First-principles data

formula  method  remark  result
an O vacancy holding two H in amorphous In-Ga-Zn oxide (In:Ga:Zn = 4:2:3)  HISS  a learned potential made the glass; not checked against measurements; in r2SCAN it would probably ionise first at some sites; a larger cell would probably lower r2SCAN's barrier at most sites  site-to-site SD of min. single-hop barrier (2 metal-bound H → H2, charge 0) 0.36 eV
oxygen vacancy point defect in non-crystalline InGaZnO4  HSE06 (relaxed in HSE06)  a learned potential made the glass; not checked against measurements  σ of the lowest one-hop vacancy barrier over sites, charge +2 0.28 eV
O vacancy capturing one H in amorphous Ga-Zn-O (Ga:Zn = 1:2)  r2SCAN  a learned potential made the glass; not checked against measurements  σ_sites of the minimum single-hop barrier for H moving from a metal to a hydroxyl, q = +1 0.21 eV; site-to-site standard deviation of the lowest H hopping barrier, metal-to-metal hops, q = +1 0.70 eV
interstitial H in amorphous In-Ga-Zn oxide (In:Ga:Zn = 1:2:1)  HSE06  a learned potential made the glass; not checked against measurements  inter-site standard deviation of the lowest single-step proton migration barrier between O atoms, charge +1 0.30 eV
hydrogen-occupied oxygen vacancy (one H) in a-In-Ga-Zn-O, metal atomic ratio In:Ga:Zn = 2:1:1  HSE06  a learned potential made the glass; not checked against measurements  σ_sites of the minimum single-hop barrier for H moving from a metal to a hydroxyl, q = +1 0.29 eV; site-to-site standard deviation of the lowest H hopping barrier, metal-to-metal hops, q = +1 0.56 eV
an O vacancy holding one H in amorphous In-Zn oxide (In:Zn = 1:3)  r2SCAN  a learned potential made the glass; not checked against measurements; in r2SCAN it would probably ionise first at some sites  σ_sites of the minimum single-hop barrier for H moving from a metal to a hydroxyl, q = +1 0.28 eV
H interstitial in amorphous In-Ga-Zn-O (In:Ga:Zn = 4:1:1)  HSE06  a learned potential made the glass; not checked against measurements; only 5 of 28 sites gave a value; in r2SCAN it would probably ionise first at most sites; a larger cell would probably lower r2SCAN's barrier at most sites  σ_sites of the minimum single-hop barrier for H moving from a metal to a hydroxyl, q = -1 0.50 eV
interstitial H in amorphous Ga-Zn-O with an Ga/Zn atomic ratio of 1/5  DD-PBE0  a learned potential made the glass; not checked against measurements  inter-site standard deviation of the lowest single-step proton migration barrier between O atoms, charge +1 0.28 eV; site-to-site standard deviation of the lowest H hopping barrier, metal-to-metal hops, q = -1 0.34 eV
O vacancy that has trapped two H in amorphous In–Ga–Zn oxide of composition In:Ga:Zn = 3:1:2  HSE06  a learned potential made the glass; not checked against measurements; in r2SCAN it would probably ionise first at some sites; a larger cell would probably lower r2SCAN's barrier at some sites  standard deviation across sites of the minimum single-step activation energy for 2 M–H → M–H + OH (M = metal, q = 0) 0.26 eV
interstitial H in amorphous In-Ga oxide (In:Ga = 1:1)  HSE06 (relaxed in HSE06)  a learned potential made the glass; not checked against measurements  inter-site standard deviation of the lowest single-step proton migration barrier between O atoms, charge +1 0.28 eV